First-principles data

At the r²SCAN level, an O atom (bonded to 2 In and 1 Ga; 2.73 Å from the defect) at an O vacancy (charge +2; the missing O was bonded to 2 In and 1 Ga; nearest metals In at 2.2 Å, Ga at 2.3 Å, In at 2.4 Å, In at 3.3 Å and Ga at 3.6 Å) in a-InGaZnO$_{4}$ (low density, 5.53 g/cc) (remark: not checked against measurements; a learned potential made the glass; without the cell's charged background, about 0.2 eV higher per unit of positive charge; with the core hole its sign may differ) shows an initial-state O 1s binding energy relative to the average for oxygen in the defect-free film of 0.35 eV and an initial-state ΔBE(O 1s) vs. the same atom without the defect of 0.38 eV.